Calculations on Ta₂V₂Si₄SbP₃ (I4mm) with DFT (PBEsol) yield a formation enthalpy of -0.5 eV/atom.